First-principles data

crystal, symmetry, system, theory, result
rock-salt niobium carbide, -, -0.75% uniaxial strain along [001], PBEsol, basal-plane ρλ 7.088 10⁻¹⁶ Ω m²; ρ0 × λ (∥ c) 6.972 10⁻¹⁶ Ω m²; energy relative to the unstrained structure 1.294 meV/atom; applied uniaxial stress (σ > 0 for tension) -5.247 GPa
vanadium, No. 229, +1% uniaxial strain along [001], PBE, basal-plane ρλ 3.497 10⁻¹⁶ Ω m²; ρ0 × λ (∥ c) 3.550 10⁻¹⁶ Ω m²; energy relative to the unstrained structure 0.509 meV/atom; applied uniaxial stress (σ > 0 for tension) 1.423 GPa
RhAl, P63/mmc, -, r2SCAN, basal-plane ρλ 8.931 10⁻¹⁶ Ω m²; ρ0 × λ (∥ c) 5.716 10⁻¹⁶ Ω m²; Hill-averaged Poisson ratio 0.328; longitudinal wave speed cL in a polycrystal 6.086 km s⁻¹; transverse acoustic velocity vT in polycrystalline form 3.080 km s⁻¹; θD from elastic constants 427.9 K
TaP, P-6m2, on the lattice of MoP, LDA, basal-plane ρλ 45.50 10⁻¹⁶ Ω m²; ρ0 × λ (∥ c) 28.58 10⁻¹⁶ Ω m²